As2Au4Ba(100) [C2/m], 12.0-Å-thick slab by HISS => work function 4.01 eV
Pd2Pt3(110) [I4/mmm], 5.8-Å-thick slab by r2SCAN => density of states within about 0.2 eV of the Fermi level 1.784 states/eV per atom
CdLaMg5Y [P4/mmm] by SevenNet-0 (machine-learned potential) => bulk modulus 42 GPa
InGa5P6 [P-4m2], neutral Ga vacancy (site 1 of 3), 24-atom cell, from the pure elements by HSE06 (remark: doubtful: it includes the strain energy of another functional's geometry) => formation energy 5.33 eV
Y2PtZn3 [Pmm2] by PBEsol => density of states within about 0.4 eV of the Fermi level 0.634 states/eV per atom
Al2La3Mg [P4/mmm] by r2SCAN+SOC => volume 29.0 Å³/atom
Ge5Ni2Pt3Ti5 [C2], phosphorus-for-germanium substitution (site 1 of 3), 1 out of 10 by MACE-MPA-0 (machine-learned potential) => substitution energy -0.07 eV
GaSe2, S substituting for Se (2-fold site) in a sheet, 1 in 48 by r2SCAN => electron affinity 3.86 eV
Ba2Ga3Si(11-20) [P-6m2], 8.6-Å-thick slab by r2SCAN+SOC => work function 3.09 eV
AlPRu2 [Cmcm] by HSE06 (remark: doubtful: it includes the strain energy of another functional's geometry) => formation energy -0.81 eV/atom
Ca2CuLa(110) [P4mm], 10.2-Å-thick slab by PET-MAD-S 1.6 (machine-learned potential) => surface energy 0.62 J/m2
Ga2GeSe [I-42d] by HSE06 (remark: doubtful) => hole mass (harmonic mean over directions) 0.150 m_e
Sc2Te3(0001) [R-3c], 13.2-Å-thick slab by optPBE-vdW => ionization potential 5.65 eV
3C-Ag(311), 7.3-Å-thick slab by LDA (remark: doubtful: it includes the strain energy of another functional's geometry) => surface energy 1.31 J/m2 [experiment: Ag (Fm-3m): mean surface energy = 1.13 J/m²]
CsNaSe [P4/nmm] by r2SCAN+D3(BJ)-ATM => calculated widest gap near the Fermi level 2.786 eV, calculated gap between filled and empty levels 2.786 eV
LaAu2AgAl2 [P-3m1], (10-10) surface, 11.5 Å film by HSE06 => calculated band gap 0.00 eV